Computed values

Crystal  Space group  Case  Theory  Remark  Result
TiCu$_{8}$  I4/mmm, No. 139  Mn substituting for Cu (next to 10 Cu and 2 Ti), 1 in 24  hybrid DFT (HSE06)  -  mean density of states in a window of roughly ±0.4 eV centred on E$_{F}$ 0.358 states/eV per atom; degree of spin polarisation around E$_{F}$ 18.71 %; maximum local spin moment 4.006 Bohr magnetons
Nb5Si3  Fmmm  -  AM05  -  mean density of states in a window of roughly ±0.4 eV centred on E$_{F}$ 0.424 states/eV per atom
hcp Cd  P63/mmc  neutral Cd vacancy, 36-atom cell  DFT (r2SCAN)  -  mean density of states in a window of roughly ±0.4 eV centred on E$_{F}$ 0.273 states/eV per atom
AgCu$_{6}$  Immm, No. 71  (110) facet, 10.5 Å film  DFT (PBEsol)  -  mean density of states in a window of roughly ±0.2 eV centred on E$_{F}$ 0.329 states/eV per atom
Pd$_{3}$In  Pmmn, No. 59  Zn substituting for In, 1 in 8  DFT (r2SCAN)  -  mean density of states in a window of roughly ±0.4 eV centred on E$_{F}$ 0.484 states/eV per atom
chalcopyrite cadmium germanium phosphide  I-42d, No. 122  Na substituting for Cd, 1 in 10  DFT (r2SCAN)  -  energy of substitution 1.0 eV
Mn$_{2}$Cr$_{3}$WB$_{8}$  C2, No. 5  -  DFT (r2SCAN)  doubtful: it includes the strain energy of another functional's geometry  energy relative to the composition-weighted average of MnCr$_{2}$B$_{4}$ and MnW$_{2}$B$_{4}$ in their Immm forms 2.811 meV atom⁻¹
PdAu$_{6}$Sn  P-6m2, No. 187  neutral Pd on the Au site (site 2 of 2), 24-atom cell, from the pure elements  DFT (PBEsol)  -  energy of formation -0.4 eV
SrCa$_{2}$Al  P4/mmm, No. 123  (110) facet, 8.0 Å film  DFT-LDA  -  mean density of states in a window of roughly ±0.2 eV centred on E$_{F}$ 0.961 states/eV per atom
CdZnS$_{2}$  Pmn2$_{1}$, No. 31  -  vdW-DF-C09  -  calculated energy gap 1.5 eV
Ti2Co3Ni4Al5  P4mm  -  PET-OMat-S (machine-learned potential)  -  elastic constant C$_{44}$ 98.21 GPa; ν (Hill average) 0.329
CoTeI  Pmmn, No. 59  neutral I vacancy, 24-atom cell  r²SCAN+rVV10  -  mean density of states in a window of roughly ±0.4 eV centred on E$_{F}$ 0.387 states/eV per atom
ScInW$_{2}$O$_{8}$  P-3m1, No. 164  neutral O vacancy (1-fold site), 36-atom cell  MS-PBEl  doubtful: the result may owe much to the strain of another method's geometry  calculated widest DOS gap near the Fermi level E$_{F}$ 1.960 eV; calculated occupied-unoccupied gap 1.960 eV
YFeCrSi2  I-4m2  -  TASK  -  mean density of states in a window of roughly ±0.2 eV centred on E$_{F}$ 0.555 states/eV per atom; degree of spin polarisation around E$_{F}$ -37.81 %; maximum local spin moment 2.497 Bohr magnetons
PtNi$_{2}$  -  (010) slab, about 11 Å thick, with Fe for the outermost Ni  DFT (r2SCAN)  -  magnetization M 1.1 μB/atom
TiPd$_{3}$Zn$_{2}$  P4/mmm, No. 123  neutral Ti vacancy, 24-atom cell, from the pure elements  r²SCAN+rVV10  doubtful: it includes the strain energy of another functional's geometry  energy of formation 2.5 eV
CoPdNi  C2/m, No. 12  (100) facet, 10.6 Å film  hybrid DFT (HSE06)  -  workfunction 4.4 eV
WNi$_{2}$  P6/mmm, No. 191  (10-10) facet, 14.0 Å film  MEAM (force field)  -  surface energy 6.8 J m⁻²
titanite-type CaGe$_{2}$O$_{5}$  C2/c, No. 15  Cr substituting for Ge (6-fold site), 1 in 8  DFT (PBEsol)  -  calculated occupied-unoccupied gap 0.333 eV
Hf8C4N3  C2/m  neutral Hf vacancy (next to 2 C and 3 N), 30-atom cell  DFT (PBEsol)  -  mean density of states in a window of roughly ±0.4 eV centred on E$_{F}$ 0.227 states/eV per atom
Pb3O4  P42/mbc  P substituting for Pb (3-fold site), 1 in 12  hybrid DFT (HSE06)  -  energy of substitution -0.7 eV
Ca$_{2}$PbSnO$_{6}$  -  (010) slab, about 12 Å thick (on the ordered crystal's own axes), with S for the outermost O  DFT (r2SCAN)  -  ionization energy 6.8 eV
Ag$_{2}$ZnIn$_{2}$S$_{5}$  Cm, No. 8  (010) facet, 6.0 Å film  DFT (PBEsol)  -  electron affinity 4.9 eV
Cs2MnBr6  Fm-3m  -  PET-OMat-S (machine-learned potential)  without LO-TO splitting  maximum zone-center phonon frequency (no LO-TO splitting) 250 1/cm